DFT results

At the r²SCAN+rVV10 level, a surface O atom (bonded to H and Si, and to In of the adsorbate; 3.4 Å below the adsorbate-free surface's top heavy atom) beside intact adsorbed InCl3 on α-cristobalite SiO2(101) with 2.4 OSiMe3 and 2.4 OH per nm² (coverage 0.61 per nm²) (remark: one of several forms of this termination) shows a d(O–H) of 0.97 Å, a d(O–Si) of 1.68 Å and a length of the O-In bond to the adsorbed species of 2.23 Å.